DFT results

Calculations on Na2Zn2SiSe [P4mm, no. 99] ((001) in-plane biaxial strain of -3%) with DFT-PBEsol yield a volume of 20 Å³/atom.
With DFT-r2SCAN, we obtain for In2O3 [C2/m, no. 12] ((100) in-plane biaxial strain of -1%) (remark: doubtful) a hole mass (harmonic mean over directions) of 3.297 m_e.
With DFT-PBEsol, we obtain for a free-standing 2D crystal of MoReS2Se2 (uniaxial strain ε_yy = +3%, y in-plane and ⊥ shortest lattice vector) a lattice constant a of 3.124 Å, a lattice constant b of 5.715 Å, a mean distance to the nearest neighbour of 2.425 Å, a height between the outermost atoms of 3.400 Å, a shortest distance from S to its first shell of neighbours of 2.367 Å and a longest distance from S to its first shell of neighbours of 2.476 Å.
With DFT-PBEsol, we obtain for FeCoB2 [Pmc2_1, no. 26] a density of states within about 0.2 eV of the Fermi level of 0.573 states/eV per atom, a spin polarisation near the Fermi level of -65.06 % and a largest spin moment on one atom of 0.994 μB.
Calculations on TaTiSi2 [Cmmm, no. 65] ((001) in-plane biaxial strain of -1%) with DFT-PBE yield a density of states within about 0.2 eV of the Fermi level of 0.552 states/eV per atom, an energy relative to the unstrained cell of 2.128 meV/atom and a mean in-plane stress, positive in tension of -1.964 GPa.
With DFT-r2SCAN, we obtain for In2AlBN4 [Cm, no. 8] (remark: doubtful) a hole mass (harmonic mean over directions) of 1.448 m_e.
Calculations on Ga3N2Sb [P3m1, no. 156] with DFT-PBEsol yield a volume of 16 Å³/atom.
Calculations on MgZnO2 [R-3m] (-1% uniaxial strain along [11-20]) with MACE-MPA-0 (machine-learned potential) yield an energy relative to the unstrained cell of 0.715 meV/atom and a uniaxial stress, positive in tension of -2.330 GPa.